DFT results

Calculations on a C atom (bonded to H, O and 2 C) of intact adsorbed iPrOH on clean In0.5Ga0.5As(110) (adsorbate coverage of 0.69 per nm²) with PBEsol ΔSCF on r2SCAN+rVV10 geometries (remark: its lab check passed, but had no case like this; the alloy is an ordered stand-in) yield a C 1s core-level binding energy (CLBE, from the surface's pre-adsorption vacuum level, aligned to one measured peak) of 291.80 eV.
With PBEsol ΔSCF on r2SCAN+rVV10 geometries, we obtain for a C atom (in C2H6Al; bonded to 3 H and Al; C-Al 1.95 Å) of the adsorbed product of the step AlHMe2 → AlMe2* + H* on bare Co(0001) (coverage 1.19 per nm²) (remark: its lab check passed, but had no case like this; the product may have lower forms) a C 1s core-level binding energy (CLBE, Fermi-level reference, aligned to one measured peak) of 283.26 eV.
Calculations on a C atom (bonded to F, and to 3 Ru of the surface) of intact adsorbed CF on H_fcc/Ru(0001) at θ_H = 1 (adsorbate coverage of 0.99 per nm²) with RPBE ΔSCF on r2SCAN+rVV10 geometries (remark: its lab check passed, but had no case like this; at best metastable, as a reacted form is lower; a bond of the surface opens) yield a C 1s core-level binding energy (CLBE, Fermi-level reference, aligned to one measured peak) of 285.02 eV.
With r2SCAN ΔSCF on r2SCAN+rVV10 geometries, we obtain for a C atom (in C4H10AlO; bonded to 3 H and C; one of 2 alike) of the adsorbed product of the step Ge-H* + AlMe2(OiPr) → Ge-AlMe(OiPr)* + CH4 on 2×1-reconstructed Ge(100) slab with both atoms of every dimer singly H-terminated (adsorbate coverage of 0.78 per nm²) (remark: its lab check passed, but had no case like this; the product may have lower forms) a C 1s core-level binding energy (CLBE, from the surface's pre-adsorption vacuum level, aligned to one measured peak) of 289.32 eV.
With r2SCAN ΔSCF on r2SCAN+rVV10 geometries, we obtain for a C atom (bonded to 3 H and Al; one of 2 alike) of intact adsorbed AlMe2(OiPr) on pristine anatase TiO2(101) (adsorbate coverage of 0.86 per nm²) (remark: its lab check passed, but had no case like this) a C 1s core-level binding energy (CLBE, from the surface's pre-adsorption vacuum level, aligned to one measured peak) of 288.43 eV.
With PBEsol ΔSCF on r2SCAN+rVV10 geometries, we obtain for a C atom (in C11H10Co2O5; bonded to H, C and 2 Co) of the adsorbed product of the step CCTBA → CO* + C11H10Co2O5* (CCTBA dissociates at its Co-C bond) on bare α-Al2O3(0001) (coverage 0.73 per nm²) (remark: its lab check passed, but had no case like this; the product may have lower forms) a C 1s core-level binding energy (CLBE, from the surface's pre-adsorption vacuum level, aligned to one measured peak) of 289.22 eV.
With r2SCAN ΔSCF on r2SCAN+rVV10 geometries, we obtain for a C atom (in C8H21N2Sn; bonded to 3 C and Sn) of the adsorbed product of the step O-H* + Sn(tBu)(NMe2)3 → O-Sn(tBu)(NMe2)2* + HNMe2 on hydroxylated wurtzite ZnO(0001), with 5.6 bridging OH per nm² (coverage 0.92 per nm²) (remark: its lab check passed, but had no case like this; the slab has an unscreened polarization field; the slab's own field lowers the top's lines by roughly 0.2 eV against the substrate's; the product may have lower forms) a C 1s core-level binding energy (CLBE, from the surface's pre-adsorption vacuum level, aligned to one measured peak) of 287.89 eV.
Calculations on a C atom (bonded to H, 2 C and Mo, and to Mo of the surface; one of 2 alike) of intact adsorbed Mo(C6H6)2 on adsorbate-free Mo(110) (adsorbate coverage of 0.89 per nm²) with RPBE ΔSCF on r2SCAN+rVV10 geometries (remark: its lab check passed, but had no case like this; partly dissociated, with a bond stretched by over 18%) yield a C 1s core-level binding energy (CLBE, Fermi-level reference, aligned to one measured peak) of 284.36 eV.